compound; symmetry; functional; result
ordered Rb₀.₅Li₀.₅Br₀.₅Cl₀.₅; Cmcm; r2SCAN+rVV10; "magnitude of e²qQ/h at the Li site 0.0070 MHz; frequency of the uppermost Li NQR line 0.0036 MHz; main component Vzz of the EFG tensor at Br 5.66 ×10²¹ V/m²; asymmetry parameter of the electric field gradient at Br 0.51; magnitude of e²qQ/h at the Br site 42.2 MHz; frequency of the uppermost Br NQR line 22.0 MHz"
NiPt₃B₂; C2/m; DFT (r2SCAN); "single-crystal elastic constant C11 315 GPa; single-crystal elastic constant C12 243 GPa; single-crystal elastic constant C13 177 GPa; single-crystal elastic constant C22 309 GPa; single-crystal elastic constant C23 173 GPa; single-crystal elastic constant C33 420 GPa"
NaGaGeO₄; I4̄; DFT (r2SCAN); "E above hull 21 meV atom⁻¹; cohesive energy 4.71 eV per atom; mass per unit volume 3.82 g/cm³"
CsPtNpS₃; Cmcm; r2SCAN+rVV10; "main component Vzz of the EFG tensor at Cs 8.51 ×10²¹ V/m²; asymmetry parameter of the electric field gradient at Cs 0.23; magnitude of e²qQ/h at the Cs site 0.706 MHz; frequency of the uppermost Cs NQR line 0.150 MHz"
Na₂SrHfS₄; P2/m; DFT (r2SCAN); formation enthalpy -1.83 eV per atom
Sr₂CuS₃; Immm; DFT (r2SCAN); average volume per atom 23.6 Å³ per atom
LaYb₃S₆; P2₁/m; r2SCAN+rVV10; average volume per atom 23.0 Å³ per atom
CuNpF₆; P1̄; DFT (r2SCAN); formation enthalpy -3.14 eV per atom
Ti5MnIr4; P4/mmm; DFT (r2SCAN); "average partial charge on titanium by Bader partitioning 1.47 e; average partial charge on manganese by Bader partitioning -1.09 e; average partial charge on iridium by Bader partitioning -1.57 e"
LaMg₂VN₄; Pmn2₁; DFT (r2SCAN); bulk modulus B0 123 GPa
CuMg4O5; I4/mmm; r2SCAN+U; "abs. cross section per particle volume (small sphere in water, 400–700 nm) 4.1 μm²/μm³; abs. cross section per particle volume (small sphere in water, 700–1350 nm) 4.1 μm²/μm³"
Sc₅Ir₂Sn₄; Pbam; DFT (r2SCAN); "per-atom electron population of the occupied Sn(5p) states 3.0; centre of gravity of the occupied Sn 5p states with respect to the Fermi energy -3.18 eV"